Simulation summary

The (10-10) face of ZrTi (space group P-3m1) (5.3 Å thin film) was studied in optB86b-vdW (remark: doubtful: it includes the strain energy of another functional's geometry), where its surface energy equals 1.92 J/m².

Within vdW-DF, a sheet of 3R-WS2 (space group R3m) (3 layers) is found to have a hole mass (harmonic mean over directions) of 0.867 m_e.

The (010) face of MnPd4Zn (space group P2_1/m) (6.2 Å thin film) was studied in DFT-PBE (remark: not the ground state), where its density of states within about 0.2 eV of the Fermi level equals 0.403 states/eV per atom and its largest spin moment on one atom equals 4.078 μB.

The (010) face of Ga2AlAs3 (space group Imm2) (18.1 Å thin film) was studied in PBE+D3(BJ), where its calculated band gap equals 0.86 eV.